DFT results

According to r²SCAN+rVV10, ZnF2(110) covered by CuPd(110) has a spacing of 1.90 Å. At the r²SCAN+rVV10 with HSE06 band edges level, R-3m Sb2Te3(0001) on Fm-3m SrF2(111) shows a valence offset (film less substrate) of 4.70 eV and a conduction offset (film less substrate) of -4.16 eV.